Computed values

At the r²SCAN level, IrCuIn2 in Amm2 shows an Im ε_inter at ħω = 0.5 eV of 27, an Im ε_inter at ħω = 0.75 eV of 31, an Im ε_inter at ħω = 1 eV of 33, an Im ε_inter at ħω = 1.25 eV of 27, an Im ε_inter at ħω = 1.5 eV of 24 and an Im ε_inter at ħω = 2 eV of 17.

At the r²SCAN level, YCuGa2 in R-3m shows an Im ε_inter at ħω = 0.5 eV of 21, an Im ε_inter at ħω = 0.75 eV of 25, an Im ε_inter at ħω = 1 eV of 22, an Im ε_inter at ħω = 1.25 eV of 17, an Im ε_inter at ħω = 1.5 eV of 14 and an Im ε_inter at ħω = 2 eV of 10.

According to r²SCAN, Y3Pd5Si in Imma has an Im ε_inter at ħω = 3 eV of 11 and an Im ε_inter at ħω = 5 eV of 6.9.

At the r²SCAN level, LaPtZnAl2 in P4/nmm shows an Im ε_inter at ħω = 0.5 eV of 49, an Im ε_inter at ħω = 0.75 eV of 48, an Im ε_inter at ħω = 1 eV of 40, an Im ε_inter at ħω = 1.25 eV of 31, an Im ε_inter at ħω = 1.5 eV of 26 and an Im ε_inter at ħω = 2 eV of 15.

At the r²SCAN level, BaCa2Zn3 in P4/mmm shows an Im ε_inter at ħω = 3 eV of 5.4 and an Im ε_inter at ħω = 5 eV of 3.5.

According to r²SCAN, Mg6Cu2Zn in Immm has an Im ε_inter at ħω = 3 eV of 4.3 and an Im ε_inter at ħω = 5 eV of 1.8.

According to r²SCAN, CaPtZn11 in C2/m has an Im ε_inter at ħω = 3 eV of 12 and an Im ε_inter at ħω = 5 eV of 5.2.

According to r²SCAN, ScMg3Ag4 in P4/mmm has an Im ε_inter at ħω = 3 eV of 6.9 and an Im ε_inter at ħω = 5 eV of 3.9.

According to r²SCAN, SrIrCuGa in R3m has an Im ε_inter at ħω = 0.5 eV of 69, an Im ε_inter at ħω = 0.75 eV of 16, an Im ε_inter at ħω = 1 eV of 8.0, an Im ε_inter at ħω = 1.25 eV of 21, an Im ε_inter at ħω = 1.5 eV of 24 and an Im ε_inter at ħω = 2 eV of 10.

According to r²SCAN, ordered Ba0.5Ca0.5Mg5 in Pmmm has an Im ε_inter at ħω = 3 eV of 5.3 and an Im ε_inter at ħω = 5 eV of 1.3.

According to r²SCAN, Ba5Al5Sn in P-6m2 has an Im ε_inter at ħω = 0.5 eV of 16, an Im ε_inter at ħω = 0.75 eV of 17, an Im ε_inter at ħω = 1 eV of 28, an Im ε_inter at ħω = 1.25 eV of 26, an Im ε_inter at ħω = 1.5 eV of 18 and an Im ε_inter at ħω = 2 eV of 19.

At the r²SCAN level, Sc6Ag5Au in Cmmm shows an Im ε_inter at ħω = 3 eV of 7.9 and an Im ε_inter at ħω = 5 eV of 6.1.

According to r²SCAN, Ni2NbSn in P63/mmc has an Im ε_inter at ħω = 3 eV of 22 and an Im ε_inter at ħω = 5 eV of 8.3.

According to r²SCAN, Sc2HfSi2 in P4/mbm has an Im ε_inter at ħω = 3 eV of 11 and an Im ε_inter at ħω = 5 eV of 8.8.

According to r²SCAN, Mg2Pd4AuTe in R-3m has an Im ε_inter at ħω = 3 eV of 11 and an Im ε_inter at ħω = 5 eV of 5.5.

At the r²SCAN level, Y2RhCu in Amm2 shows an Im ε_inter at ħω = 3 eV of 12 and an Im ε_inter at ħω = 5 eV of 5.4.